{"formula": "Cd4ZnO5", "sg": "I4/m", "case": "(1 0 0) slab", "xc": "r²SCAN+rVV10", "surface formation energy [J/m^2]": 1.20}
{"formula": "BaTiSb2", "sg": "I-42d", "case": "(1 1 0) slab", "xc": "r²SCAN+rVV10", "surface formation energy [J/m^2]": 0.35}
{"formula": "Th2O2S", "sg": "P-3m1", "case": "(0001) slab", "xc": "r2SCAN", "surface formation energy [J/m^2]": 0.97}
{"formula": "Ag6(TeO6)(O2)", "sg": "R-3", "case": "(01-12) surface", "xc": "r2SCAN", "surface formation energy [J/m^2]": 0.52}